Calculated properties

Formula, Case, Method, Remark, C_Q(¹⁷O) [MHz]
amorphous InGaZnO4 (cooled at 3 K/ps), "O atom (bonded to 1 In and 2 Ga at 1.84 to 2.24 Å), defect-free, quenched sample 3", LAK on r²SCAN geometries, such values missed their lab check; a learned potential made the glass, 3.80